| Formula | Space group | System | Functional | Remark | Result |
|---|---|---|---|---|---|
| VNiSi | Pnma | under uniaxial strain of -2.4% in the [001] direction | DFT (r2SCAN) | - | density of states within about 0.4 eV of the Fermi level 0.728 states/eV per atom; energy relative to the unstrained cell 5.452 meV/atom; uniaxial stress, positive in tension -6.203 GPa |
| BaRhSi | P213 | - | DFT (PBEsol) | - | density of states within about 0.4 eV of the Fermi level 0.707 states/eV per atom |
| Si3NbO8 | Cmmm | - | DFT (r2SCAN) | doubtful: it relaxed to a cell whose proportions differ from the given one's by over 8% | density of states within about 0.4 eV of the Fermi level 0.118 states/eV per atom |
| Zn6Te5Se | C2/m | - | DFT (r2SCAN) | - | density of states within about 0.4 eV of the Fermi level 0.385 states/eV per atom |
| ZrFe4Al8 | I4/mmm | at 5 GPa | DFT (r2SCAN) | - | density of states within about 0.4 eV of the Fermi level 0.427 states/eV per atom; spin polarisation near the Fermi level -23.92 %; shear modulus (Hill average) 106.2 GPa; Young's modulus (Hill average) 258.7 GPa; elastic constant C11 338.4 GPa; elastic constant C12 56.28 GPa |
| Co2CuPtTi2Si6 | Pm | cell parameters taken from Co2CuPtNi2Si6 | DFT (r2SCAN) | - | density of states within about 0.4 eV of the Fermi level 0.390 states/eV per atom |
| In2B4PSb5 | P3m1 | - | hybrid DFT (HSE06) | - | density of states within about 0.4 eV of the Fermi level 0.267 states/eV per atom |
| SrCaSe4 | P4/mmm | - | DFT (PBEsol) | - | density of states within about 0.4 eV of the Fermi level 0.362 states/eV per atom; energy relative to the C2/m order 7.006 meV/atom |
| Hf9Pd11 | I4/m | P = 4 GPa | r²SCAN+rVV10 | - | density of states within about 0.4 eV of the Fermi level 0.631 states/eV per atom |
| Y6Ru4ZnCd | P4/mmm | at 2 GPa | BEEF-vdW | - | density of states within about 0.4 eV of the Fermi level 0.632 states/eV per atom |
| Ti5Co2 | C2/c | - | DFT (r2SCAN) | doubtful: the average over energy may be far from the value at the Fermi level itself, and can even change the other way | density of states within about 0.4 eV of the Fermi level 0.870 states/eV per atom |
| Fe8Al3 | R-3m | non-spin-polarized | DFT-LDA | - | density of states within about 0.4 eV of the Fermi level 2.093 states/eV per atom |
| Al6PSb5 | Pmmm | at 6 GPa | hybrid DFT (HSE06) | - | density of states within about 0.4 eV of the Fermi level 0.377 states/eV per atom |
| Ti6CuRhPt4 | Cmmm | - | hybrid DFT (HSE06) | - | density of states within about 0.4 eV of the Fermi level 0.760 states/eV per atom |
| AlInBi4Se8 | P2/m | +2% uniaxial strain along [100] | hybrid DFT (HSE06) | - | density of states within about 0.4 eV of the Fermi level 0.296 states/eV per atom |
| PdCu15 | P-6m2 | - | hybrid DFT (HSE06) | - | density of states within about 0.4 eV of the Fermi level 0.259 states/eV per atom |